Computed values

[r2SCAN] TiSi2 (No. 63), O_{i} center, lowest-energy site, O coordinated by 2 Si and 2 Ti, relative to gas-phase O2 (remark: not checked against measurements): solution energy E_sol excluding zero-point energy = -0.67 eV, ZPE-corrected solution energy = -0.63 eV
[r2SCAN with HSE06 band edges] ferroelectric NbLiO3 (No. 161), Si_{Li} center, optimal growth conditions for doping, Si at -1.95 eV and Li at -2.02 eV on a chemical-potential scale where the pure elements are 0 (remark: not checked against measurements): energy of formation for net charge +3 with the electron chemical potential at the VBM = -10.43 eV, formation energy (EF = Eg/2) = -2.89 eV
[r2SCAN+rVV10] SiH2Cl2 on the bare AlN(10-10) surface, coverage 1.08 per nm², reacted: split into SiH2Cl (on Al and N) and Cl (on Al), 1 Si-Cl bond opened (remark: not checked against measurements; other products may be lower): reactive adsorption energy from the gas (negative if exothermic) = -3.96 eV
[r2SCAN] InGaZnO4 quenched into the amorphous state at 270 K ps⁻¹, In atom (with a share of the trapped electrons; neighbours O at 2.20, 2.23 and 2.25 Å; nearest metal Zn at 2.69 Å; 4.03 Å from the defect) at interstitial H (charge -1; as a hydroxyl; nearest metals Zn at 2.5 Å, Ga at 2.8 Å, In at 2.9 Å, Zn at 3.0 Å and Ga at 3.1 Å) (remark: not checked against measurements; a learned potential made the glass; metals trap two of the electrons, and in HSE06 such forms are almost never as stable as charge +1; includes a lasting rearrangement of the glass; without the cell's charged background, about 0.2 eV higher per unit of positive charge; with the core hole its sign may differ): initial-state In 1s core-level shift (CLS) from the mean In binding energy in the defect-free film = 0.26 eV, ΔEB(In 1s, initial state) with respect to the same site in the defect-free cell = 0.31 eV
[LC-ωPBE-D3(BJ)/SMD//B3LYP-D4] wet-etch step in which HF in water breaks the Si-N bond of the SiCN cluster model Si(CH3)3-NHSiH3, 3 added explicit waters, c(etchant) = 1 mol/L, along the associative path (remark: this method missed its lab check; the change with temperature is unreliable; ωB97M-V's Si-N barriers are far below those from measured etch rates): log10 of the per-bond transition state theory rate in s⁻¹ at 80 °C in 1 M etchant = 5.7
[PBEsol] Sn2Ni2La (No. 129), geometry optimized at the r²SCAN level: a-axis ρ₀λ figure of merit in the constant-mean-free-path approximation = 11.3 ×10⁻¹⁶ Ω m², ρ₀λ product along c (constant mean free path approximation) = 16.8 ×10⁻¹⁶ Ω m², ρ0λ from the directionally averaged conductivity in the constant-mean-free-path approximation = 12.7 ×10⁻¹⁶ Ω m²
[optB88-vdW on rev-vdW-DF2 geometries] bare Ru(0001), ordered monolayer of the alkyne C20H38 (R-C≡CH → RCC* + ½ H2, R = octadecyl) (remark: this kind of calculation missed its lab check): molecular areal density of lowest energy per molecule (candidates 3.97, 4.54 and 5.29) = 3.97 molecules/nm²
[r2SCAN+rVV10] wurtzite AlN alloyed with Li and V at 8.33% and 8.33% of the cation sites, respectively, stress-free, Al40Li4V4N48 SQS supercell, one configuration (remark: only r2SCAN+rVV10 found the lowest electronic state): volume per cation = 21.02 Å^3, c/a ratio = 1.575, mean wurtzite internal parameter u = 0.3881
[r2SCAN] AlPt (No. 198), isolated [110] nanowire with a diameter of 1.2 nm, made, 54 atoms per unit cell, composition Al27Pt27: DOS at EF = 0.366 states/(eV atom)
[harmonic transition-state theory on rev-vdW-DF2] CH2CCHC* → CH2CCC* + H* on Co/Si-terminated CoSi(100) (remark: this method missed its lab check on barriers): log10(kf/s⁻¹) at 200 °C = 2.1, log10(kf/s⁻¹) at 300 °C = 4.0, log10(kf/s⁻¹) at 400 °C = 5.4, log10 of the backward rate constant in site⁻¹ s⁻¹ at 300 °C and unit coverages = 8.6
[PBEsol on HSE06 geometries] α-quartz SiO2 (P3221), vacancy of Si next to interstitial Li, charge -2, spin 1/2, about C1 symmetry, nucleus: Si with 4 O at 1.59 to 1.65 Å, 3.59 Å from the atom with the most spin (remark: HSE06, which gave the structure, may spread the hole too far): site spin magnetisation (Voronoi-cell integration) = 0.014 electrons
[r2SCAN ΔSCF] corundum (Al2O3), Cu_{Al} center, charge -2, atom: Al with 6 O at 1.86 to 1.96 Å, 3.0 Å from the defect (remark: such values missed their lab check, which had only other elements): Al 2p binding energy shift with respect to the pristine bulk = -1.28 eV, initial-state contribution to the Al 2p core-level shift relative to the perfect crystal = -1.30 eV, final-state relaxation contribution to the Al 2p BE shift from the perfect-lattice value = 0.02 eV
[ωB97M-V//ωB97X-D3(BJ)] gaseous RuH2(PF3)3, name: dihydridotris(trifluorophosphine)ruthenium: share of the attached electron's orbital in the relaxed anion not accounted for by the isolated atoms' occupied shells = 9 %, r.m.s. radius of the attached electron's orbital in the geometry-optimised anion = 1.8 Å
[r2SCAN + spin-orbit coupling] LaRhSn (P-62m), r2SCAN structure: ballistic-limit conductance per cross-sectional area, current crossing the (0001) plane = 0.411 ×10¹⁵ S/m², ballistic-limit conductance per cross-sectional area, current crossing the (10-10) plane = 0.328 ×10¹⁵ S/m², ballistic-limit conductance per cross-sectional area, current crossing the (11-20) plane = 0.330 ×10¹⁵ S/m², ballistic-limit conductance per cross-sectional area, current crossing the (10-11) plane = 0.378 ×10¹⁵ S/m²
[rev-vdW-DF2] cleavage of hydrogen from surface-bound CH3NH2, with CH3NH and H both staying adsorbed, on Al3Ti(110) terminated by aluminum: N–H distance in the transition state, breaking bond = 1.57 Å, magnitude of the imaginary frequency at the transition state in the rigid-slab approximation = 1197 cm-1, net Bader charge of the adsorbate at the transition state = -0.93 e, change in forward activation energy on including zero-point energy = -0.27 eV
[r2SCAN+rVV10] amorphous Si3N4 with NH2 and NH surface densities of 4.3 and 4.3 nm⁻², etch step (*N)2SiF2 + HF(g) + H2O(g) → (*N)SiF3 + *NH + H2O(g) (HF breaking the Si-N back bond, with H2O as the proton's relay; once the site has reacted with 1 HF), Si site with initial bond lengths Si-F 1.59, 1.61 Å and Si-N 1.73, 1.75 Å, breaking the 1.73 Å bond, 1.16 nm² cell (remark: this method missed its lab check on barriers; its edge-sharing tetrahedra may be unusually reactive; one patch of a glass that a learned potential made; one site of one small amorphous model; the surface is metastable, as it has a lower form): barrier height ΔE‡ above the adsorbed pre-reaction complex = 1.27 eV, transition-state energy relative to the separated reactants = 0.13 eV, backward barrier from the surface-bound products = 0.96 eV
[LDA] Pca2₁ ZrO2 with Sc on 12.5% and Nb on 12.5% of the cation sites, σ = 0, Zr24Sc4Nb4O64 SQS (one configuration), lowest path found for P reversal of 32 f.u., no constraint on the path (remark: not checked against measurements): switching barrier Eb = 35.2 meV per formula unit
[r2SCAN+rVV10] x = 1.5 composition of a-SiOₓ modeled by Si44O66, one H2 molecule, site of lowest insertion energy in one supercell, nearest atom of the unperturbed glass 3.05 Å from its center, tightest contact H–O 2.89 Å, thermal motion neglected (remark: the glass is a bond-switching model): net Bader charge on the molecule = 0.00 e, intramolecular bond length = 0.747 Å, maximum atomic displacement of the glass = 0.03 Å, strain energy of the glass network = 0.00 eV
[PBEsol ΔSCF on r2SCAN geometries] zinc-blende SiGe, W_{i} center, an ordered alloy, charge 0, atom: Ge with 4 Si at 2.38 to 2.45 Å and 1 W at 2.82 Å, 2.8 Å from the defect (remark: such values missed their lab check; one k-point can split like atoms by about 0.3 eV): Ge 2p binding energy shift with respect to the pristine bulk = -0.03 eV
[LDA on rescaled PBEsol geometries] Mo(311) (No. 229), off-cut from (211), not reconstructed (remark: not checked against measurements): WF = 4.21 eV; vs measured: Mo (Im-3m): work function = 4.6 eV (approximate value)
[scalar-relativistic Hartree-Fock] an isolated pair of neutral Cr and Cs atoms, lowest electronic state found, relative to the separate atoms (remark: not checked against measurements): interaction potential at an internuclear distance of 0.3 Å = 8252.6 eV, interaction potential at an internuclear distance of 0.35 Å = 5588.7 eV, interaction potential at an internuclear distance of 0.4 Å = 3943.0 eV, interaction potential at an internuclear distance of 0.45 Å = 2848.8 eV, interaction potential at an internuclear distance of 0.5 Å = 2060.0 eV, interaction potential at an internuclear distance of 0.6 Å = 1119.3 eV
[DD-PBE0 on HSE06 geometries] C (No. 227), N_{C} center, charge 0, spin 1/2, about C3v symmetry, nucleus: C with 4 C at 1.53 to 1.54 Å, 3.73 Å from the atom with the most spin, mean of 3 alike: isotropic ¹³C hyperfine coupling constant = 12.0 MHz, axial component b of the carbon-13 hyperfine tensor (A∥ = a + 2b) = 1.11 MHz, site spin magnetisation (Voronoi-cell integration) = 0.009 electrons
[optB86b-vdW] MoSe2/WSe2/MoSe2 trilayer with AbA BcB AbA stacking (bottom to top), bottom-up stacking notation, uppercase anions, strained into a commensurate 1×1 cell (remark: not checked against measurements): lattice constant = 3.293 Å, binding energy per interface between layers = 24.74 meV/Å^2, potential step ΔV (upper minus lower vacuum) = 0.0 mV, P_2D (out of plane, positive upward) = 0.000 pC/m
[RPBE] lone Mo ad-atom on Ir(111), without surface reaction (remark: the same calculation in r2SCAN+rVV10 missed its lab check): energy gain on adsorption of an isolated atom, E(slab) + E(free atom) − E(adatom/slab) = 4.59 eV
[PBEsol on r2SCAN geometries] Au (No. 225), substitutional Os on the Au site at the maximum of the generalized stacking fault energy (GSFE) curve for 1/6[11-2] slip on the (111) plane (remark: not checked against measurements; this method finds another magnetic state): E_seg at the site nearest the fault plane, negative for binding = 0.175 eV, ΔE_seg (most favorable site near the fault, negative = segregation favored) = 0.011 eV
[B2GP-PLYP-D3(BJ)//ωB97X-D3(BJ)] gas-phase dissociative electron attachment e⁻ + Zr(NH2)(NMe2)2 → Zr(NH2)(NMe2) + NMe2⁻ (remark: not checked against measurements; a ground state's spin is unsure): thermodynamic threshold (T = 0 K) = 3.65 eV
[r2SCAN-D4/SMD//B3LYP-D4 with 12 explicit outer waters] aqueous-phase conversion of [GeF2(OH)3]⁻ to [GeF3(OH)2]⁻ by HF with release of H2O (remark: not checked against measurements, and ωB97M-V/SMD's mean absolute error on binding constants is 1.8 log units): log K at 25 °C = 2.5
[harmonic transition-state theory on rev-vdW-DF2] CH2CCHCCH(ads) → CH2CCHC(ads) + CH(ads) on mixed-terminated (Ni/Si) NiSi(111) (remark: this method missed its lab check on barriers; the saddle has no imaginary mode on a rigid slab; a much lower path may exist): log10(kf/s⁻¹) at 200 °C = -8.4, log10(kf/s⁻¹) at 300 °C = -4.8, log10(kf/s⁻¹) at 400 °C = -2.2, log10 of the backward rate constant in site⁻¹ s⁻¹ at 300 °C and unit coverages = -0.5, log10 of the reaction probability per gas-surface collision at 300 °C = 0.0
[ωB97X-D3(BJ)] gas-phase adduct of NbBr5 with SiH3N(CH3)2 preceding ligand exchange to Nb(N(CH3)2)Br4 and SiH3Br, 2S+1 = 1: Si–Br distance (bond formed in the reaction) = 3.23 Å, MBO of the Si–Br bond that forms in the reaction = 0.07
[r2SCAN+rVV10//rev-vdW-DF2] the reaction Si2Cl6* → 2 SiCl3* on Si-terminated NbSi2(10-12) (remark: the same calculation in rev-vdW-DF2 missed its lab check; the path may rise further; only an estimate, as no saddle converged): activation barrier relative to the adsorbed reactant = 0.32 eV, apparent activation barrier, referenced to the gas-phase reactant = -0.22 eV
[rev-vdW-DF2] reaction Al(N(CH3)2)(Me-amd)* → Al(Me-amd)* + N(CH3)2* on Al-terminated RuAl(100), Me-amd: N,N'-dimethylacetamidinate (remark: this method missed its lab check): activation barrier relative to the adsorbed reactant = 0.89 eV
[HSE06] hydrogen interstitial (H_i) in a-In-Ga-Zn-O with In:Ga:Zn = 2:1:1, mean over 4 sites with 1 In around the site, Fermi level at the conduction band minimum, against ½H2 (remark: a learned potential made the glass; not checked against measurements): ΔEf for q = -1, considering only hydridic H for q = -1 = 1.25 eV